With HSE06 on r²SCAN+rVV10 geometries, we obtain for wz-BeO with a cation-site Mg concentration of 41.7% (0 GPa, one Be₂₈Mg₂₀O₄₈ quasirandom supercell, lowest of the unconstrained ferroelectric switching paths found, 48 formula units) (remark: the saddle is unconfirmed) a calculated band gap (at the transition state) of 6.10 eV.
Calculations on (Be, Sn) co-doped layered hexagonal AlN with 25% Be and 25% Sn on the cation sites, layers held flat (fully relaxed, single Al₂₄Be₁₂Sn₁₂N₄₈ SQS) with HSE06 on r²SCAN+rVV10 geometries (remark: this method missed its lab check) yield a calculated band gap (counting any defect levels) of 1.59 eV.
Calculations on antipolar orthorhombic (Pbca) HfO2 with Y on 6.25% of the cation sites and compensating vacancies on 1.56% of the O sites (clamped to the polar phase's (111) plane at -2% biaxial strain, in its own lowest orientation, one quasi-random Hf30Y2O63 cell) with HSE06 on r²SCAN+rVV10 geometries (remark: not checked against measurements) yield a calculated band gap (counting any defect levels) of 5.49 eV.
With HSE06 on r²SCAN+rVV10 geometries, we obtain for polar orthorhombic (Pca21) ZrO2 with Sn on 6.25% of the cation sites ((111) film at -2% biaxial strain, one quasi-random Zr30Sn2O64 cell, lowest unconstrained path found for polarization reversal in 32 formula units) a calculated band gap (at the transition state) of 5.37 eV.